First-principles data

SrZnGa3 (I4mm)
functional: r2SCAN
average volume per atom: 20 Å³/atom

CsYPtTe3 (P21/m)
functional: r2SCAN+rVV10
D(EF): 0.041 per eV per atom

Ho2Ti2O5S2 (I4/mmm)
functional: r2SCAN
n-type DOS effective mass: 2.1 mₑ
conduction-band effective DOS at room temperature: 7.7e+19 cm^-3
energy difference between the first and second conduction bands: 0.02 eV
effective mass of holes: 0.78 mₑ
hole DOS mass mdh: 2.5 mₑ
effective density of states at the valence band edge at room temperature: 9.7e+19 cm^-3

GdHS (P6_3/mmc)
functional: r2SCAN shifted to the HSE06 gap
no(589 nm): 2.78
nc(589 nm): 2.69

hematite (Fe2O3)
functional: r2SCAN+U
mn* parallel to the (001) plane: 5.6 mₑ
effective electron mass in the c direction: 33 mₑ

KPm2AgS4 (Cmcm)
functional: r2SCAN+rVV10
n-type DOS effective mass: 1.4 mₑ
conduction-band effective DOS at room temperature: 4.3e+19 cm^-3
energy difference between the first and second conduction bands: 0.00 eV
effective mass of holes: 0.83 mₑ
hole DOS mass mdh: 1.1 mₑ
effective density of states at the valence band edge at room temperature: 3e+19 cm^-3

Mn3Ga2Cl8 (C2/m)
functional: r2SCAN+U+rVV10
energy above the hull (EAH): 78 meV atom⁻¹
crystal density: 2.92 g/cc

CsSb4O6Cl (P6/mmm)
functional: r2SCAN+rVV10
energy above the hull (EAH): 76 meV atom⁻¹
cohesive energy of the solid: 4.05 eV atom⁻¹
crystal density: 4.59 g/cc
SOC-corrected formation energy: -1.512 eV atom⁻¹

ScMg3Pd3 (R3m)
functional: r2SCAN
ε2 at 3 eV excluding the intraband (Drude) term: 7.2
ε2 at 5 eV excluding the intraband (Drude) term: 5.4

Ba2MgPd3As4 (P-4m2)
functional: r2SCAN
ΔHf: -0.9 eV atom⁻¹

Rb5KBr6 (C2/m)
functional: r2SCAN+rVV10
valence-band separation Ev1 − Ev2: 0.00 eV

SnV4O12 (C2)
functional: r2SCAN
tin electric field gradient (Vzz): -6.61 ×10²¹ V/m²
EFG asymmetry parameter η at the Sn site: 0.10

Ni5Pt6Al (C2/m)
functional: r2SCAN
unscreened plasma frequency: 5.27 eV
Fermi velocity vF (rms): 4.45 ×10⁵ m/s
interconnect figure of merit ρλ: 10.0 ×10⁻¹⁶ Ω m²
smallest principal plasma frequency: 4.86 eV
highest plasma frequency ωp in any direction: 5.50 eV
electrical resistivity times electron mean free path (ρ·λ) for transport along the best axis: 9.36 ×10⁻¹⁶ Ω m²

Ta6Cr7 (R-3m)
functional: r2SCAN
remark: metallic, and in good metals electrons carry most of the heat
Pugh's ductility index (B/G): 3.12
longitudinal acoustic velocity: 5.22 km s⁻¹
vt: 2.47 km s⁻¹
average sound velocity: 2.78 km s⁻¹
ΘD: 340 K
minimum lattice thermal conductivity: 0.95 W/(m K)

Ti4AlC2 (Cmcm)
functional: r2SCAN
partial DOS of Ti 3d states at EF per eV and Ti atom: 0.68
partial DOS of Al 3p states at EF per eV and Al atom: 0.13
partial DOS of C 2p states at EF per eV and C atom: 0.069

RbLiNd2Se4 (Cmcm)
functional: r2SCAN+rVV10
valence-band separation Ev1 − Ev2: 0.00 eV